Simulation summary

vdW-DF2 predicts that CoNiCuIn (space group Pmmm, #47) (remark: doubtful: the cell and its end members may not have kept one structure) has a formation energy referenced to the P4/mmm phases of Ni2CuIn and Co2CuIn of 16.87 meV per atom.